Simulation summary

We ran r²SCAN on rhombohedral Ta₂WCo₉ (space group R3m) and found that its ΔE_f is -0.02 eV per atom. When cubic MgMnRh₂ (space group Fm3̄m) is calculated with LAK (remark: not the ground state), the ΔE_f is -0.49 eV per atom. When tetragonal MnCu₂Ga (space group P4/mmm) is calculated with MACE-MPA-0 (machine-learned potential) (remark: not the ground state), the ΔE_f is -0.07 eV per atom. When PtCuAl (space group Imma) is calculated with r2SCAN+rVV10 (remark: doubtful: it includes the strain energy of another functional's geometry), the ΔE_f is -0.47 eV per atom. We ran rVV10 on tetragonal Ca₂CrO₃Br (space group P4/nmm) (remark: not the ground state) and found that its ΔE_f is -2.64 eV per atom. We ran HSE06 on trigonal V₄Si₂CN (space group P3̄m1) and found that its ΔE_f is -0.74 eV per atom. When orthorhombic LaMnAl (space group Imma) is calculated with MACE-MPA-0 (machine-learned potential), the ΔE_f is -0.18 eV per atom. When Ge2H6Zn (space group P21/c) is calculated with rVV10, the ΔE_f is 0.16 eV per atom. We ran HSE06 on Hf4MnFe3 (space group P4/mmm) and found that its ΔE_f is 0.19 eV per atom. When orthorhombic Ba₃Ni (space group Cmmm) is calculated with LDA (remark: doubtful: it includes the strain energy of another functional's geometry), the ΔE_f is 0.10 eV per atom. When hexagonal NbRuCo (space group P6₃/mmc) is calculated with BEEF-vdW, the ΔE_f is -0.23 eV per atom. When rhombohedral LiAl₂IO₆ (space group R3) is calculated with PBEsol, the ΔE_f is -2.03 eV per atom. We ran HSE06 on VRh8 (space group I4/mmm) (remark: doubtful: it includes the strain energy of another functional's geometry) and found that its ΔE_f is -0.23 eV per atom. We ran HSE06 on trigonal Fe₇SnAl₄ (space group P3̄m1) and found that its ΔE_f is -0.06 eV per atom. We ran WC on CaAgTe2 (space group P4/mmm) and found that its ΔE_f is -0.71 eV per atom. When tetragonal Zr₃Fe₂Cu (space group P4/mmm) is calculated with PBEsol, the ΔE_f is -0.21 eV per atom. We ran rev-vdW-DF2 on triclinic CuS₂C₂O₆H₆ (space group P1̄) and found that its ΔE_f is -0.71 eV per atom. We ran PBEsol on monoclinic Ni₃AuSn₂Sb (space group Cm) and found that its ΔE_f is -0.22 eV per atom. We ran LDA on Sn2In2Te5 (space group P-3m1) (remark: doubtful: it includes the strain energy of another functional's geometry) and found that its ΔE_f is -0.23 eV per atom. We ran PET-OMAD-S (machine-learned potential) on orthorhombic Hf₂NbSb (space group Ama2) and found that its ΔE_f is -0.31 eV per atom. We ran r2SCAN+rVV10 on hexagonal NiWP₂ (space group P6₃/mmc) and found that its ΔE_f is -0.52 eV per atom. When IrCo2PtSi4 (space group Pmmm) is calculated with PET-OMat-S (machine-learned potential), the ΔE_f is -0.27 eV per atom. When hexagonal Co₆HfGe₄ (space group P6̄m2) is calculated with vdW-DF2, the ΔE_f is -0.09 eV per atom. We ran r²SCAN on cubic Ti₂MnFe (space group Pm3̄m) (remark: doubtful) and found that its ΔE_f is -0.18 eV per atom.